Calculations on skutterudite rhodium triantimonide with r²SCAN + spin-orbit coupling (remark: The undoped crystal's own electrons and holes change the coefficient by 10 μV/K or more up to 10¹⁸ per cm³ at 300 K, up to 10¹⁹ at 600 K and up to 10¹⁹ at 900 K, and the second set's often at heavier doping and lower temperature too. Those values hang on the gap, and on giving electrons and holes the same relaxation time. HSE06 gives these bands a gap of 0.09 eV) yield a ratio of electrical conductivity to relaxation time at room temperature without doping of 0.45 ×10¹⁸ per Ω m s, a ratio of electrical conductivity to relaxation time at 600 K without doping of 1.7 ×10¹⁸ per Ω m s and a ratio of electrical conductivity to relaxation time at 900 K without doping of 3.4 ×10¹⁸ per Ω m s. Calculations on BaGa2SiSe6 in P1 with r²SCAN and r²SCAN+rVV10 yield a highest linear electro-optical (Pockels) coefficient of 4.78 pm/V, a maximum electro-optic figure of merit n³r of 73.2 pm/V and a maximum n³r/ε with ε along the applied field of 6.15 pm/V. With r²SCAN + spin-orbit coupling, we obtain for p-type carriers in YAgZnF6 in P-31c, No. 163 (remark: The holes are so heavy that they may hop rather than move in bands, which the calculation assumes) a (PF/τ)_max (300 K) of 8.0 ×10¹⁰ W/(m K² s), a (PF/τ)_max (600 K) of 6.3 ×10¹⁰ W/(m K² s) and a (PF/τ)_max (900 K) of 4.8 ×10¹⁰ W/(m K² s). With DFT (r2SCAN), we obtain for lithium cuprate in Immm, No. 71 an average on-site harmonic force constant for lithium of 89 N/m, an average on-site harmonic force constant for copper of 234 N/m and an average on-site harmonic force constant for oxygen of 185 N/m. Calculations on ZnAl10O16 in R3m with DFT (r2SCAN) yield a closest Al–O contact distance of 1.75 Å and a closest Zn–O contact distance of 1.93 Å. With DFT (r2SCAN), we obtain for thallium pentaphosphide in Pmc2_1, No. 26 an elastic stiffness constant C11 of 137 GPa, an elastic stiffness constant C12 of 5.8 GPa, an elastic stiffness constant C13 of 4.9 GPa, an elastic stiffness constant C22 of 25.6 GPa, an elastic stiffness constant C23 of 9.6 GPa and an elastic stiffness constant C33 of 48.2 GPa. With PBEsol + spin-orbit coupling, we obtain for Ge5Te6 in R-3m a relative increase in electrical resistivity with temperature at room temperature of 0.34 % per K, a specific electrical resistance at 77 K of 13 μΩ·cm, a 8 nm wire resistivity at room temperature along the best of three axes of 77 μΩ·cm, a current-weighted average electron MFP ⟨ℓ⟩ at room temperature of 3.6 nm, a transport relaxation time τtr (Drude model, 300 K) of 6.2 fs and an electronic thermal conductivity from the Wiedemann–Franz law at room temperature of 12 W/m-K. With DFT (r2SCAN), we obtain for GdOF in R-3m (remark: without LO-TO splitting) a highest Γ-point phonon frequency of 474 cm⁻¹.